Computed values

Q: What does r2SCAN+U+rVV10 give for TlCo$_2$Br$_6$ [C2/c]?
A: The electrons per atom (filled shells, Tl 6s) is 1.6, the band centre from the valence band top (filled shells, Tl 6s) is -4.66 eV, the electrons per atom (filled shells, Tl 6p) is 1.1, the electrons per atom (filled shells, Co 3d) is 7.3, the band centre from the valence band top (filled shells, Co 3d) is -4.05 eV and the electrons per atom (filled shells, Br 4p) is 5.4.

Task: estimate the r²SCAN result for Pd$_{14}$PtAl [Amm2].
Answer: magnetic moment 0.26 μB per atom

Q: What does r2SCAN+rVV10 give for InSnSb [P3m1]?
A: The field gradient Vzz (In) is -3.13 ×10²¹ V/m², the field gradient's asymmetry (In) is 0.00, the quadrupole coupling size (In) is 58.4 MHz, the highest NQR line (In) is 9.74 MHz, the field gradient Vzz (Sn) is -2.92 ×10²¹ V/m² and the field gradient's asymmetry (Sn) is 0.00.

Q: What does r2SCAN+U+rVV10 shifted to the HSE06 gap give for V$_3$SIBr$_6$ [Cm]?
A: The refractive index at 589 nm (at 37° from c) is 2.31, the refractive index at 589 nm (at 38° from a) is 2.64 and the refractive index at 589 nm (along b) is 2.98.

Task: estimate the r²SCAN result for B$_2$S$_3$ [Cc].
Answer: bulk over shear modulus 1.16, longitudinal sound speed 8.20 km/s, transverse sound speed 5.19 km/s, mean sound speed 5.71 km/s, Debye temperature 701 K and minimum lattice thermal conductivity 1.8 W/(m K)

Q: What does r2SCAN+rVV10 give for C$_{12}$H$_9$N$_2$O$_5$PV [P2$_1$/m]?
A: The energy above hull is 166 meV/atom, the cohesive energy is 5.46 eV/atom and the density is 1.94 g/cm³.

Task: estimate the r²SCAN result for La2AuAl [P4/mmm].
Answer: plasma frequency 4.10 eV, rms Fermi velocity 4.77 ×10⁵ m/s, resistivity times mean free path 15.6 ×10⁻¹⁶ Ω m², lowest plasma frequency 4.06 eV, highest plasma frequency 4.12 eV and resistivity times mean free path along best axis 15.0 ×10⁻¹⁶ Ω m²

Q: What does r²SCAN give for multilayer Ti$_3$C$_2$ MXene?
A: The reflectance (450 nm) is 43 %, the reflectance (550 nm) is 46 %, the reflectance (633 nm) is 52 % and the reflectance (650 nm) is 53 %.